First-principles data

ordered Hf0.6Zr0.4S2, freestanding sheet; DFT-PBEsol; electron affinity (EA) 5.29 eV
Bi2InSbTe6, freestanding sheet; r2SCAN+D3(BJ) (remark: doubtful); electron affinity (EA) 4.53 eV